Computed values

- trigonal Pt₃Pd₂ intermetallic [No. 164], fixed Pt₃Au₂ cell: PBEsol computed band gap 0.0 eV